[DFT (PBEsol)] wurtzite GaN with Ca on 16.7% of the cation sites and Zr on 16.7% of the cation sites, (0001) film at 0% biaxial strain, one quasi-random Ga32Ca8Zr8N48 cell (remark: not checked against measurements): static dielectric tensor component ε_11 = ε_22 at constant strain (3 ∥ c) = 12.26, c-axis static dielectric constant, strain-clamped = 15.21
[HSE06 (partly with r²SCAN force constants) + T-matrix] ZnInGaO4 (R3m), magnesium-for-gallium substitution (Mg_Ga), ordered model, charge -1 (remark: not checked against measurements; the defect's scattering is probably a little low; a charged defect's resonance can depend on the cell's size; the real, disordered material conducts heat much less well): lowest-lying phonon scattering resonance frequency, phase-shift derived, sharp or broad = 2.7 THz
[r²SCAN+rVV10] antipolar Pbca phase of HfO2 with La substituted on 12.5% of the cation sites and 3.12% of the O sites vacant for charge compensation, clamped to the polar phase's (111) plane at +2% biaxial strain, in its own lowest orientation, one quasi-random Hf28La4O62 cell (remark: not checked against measurements): smallest pseudocubic lattice constant = 5.108 Å, b_pc (a_pc ≤ b_pc ≤ c_pc) = 5.184 Å, length of the longest pseudocubic cell edge = 5.303 Å
[r²SCAN+rVV10] hydroxylated α-cristobalite SiO2(101) (single silanols, 4.9 OH/nm²), band of the S-H stretch of SH bonded to Mo (one mode per cell) at the reacting site after the step O-MoCl4* + H2S → O-MoCl3(SH)* + HCl (earlier: MoCl5 binds at O-H and loses Cl as HCl), 1.6 nm² cell (remark: not checked against measurements; the product may have lower forms): out-of-plane IR intensity per cell = 0.0 km/mol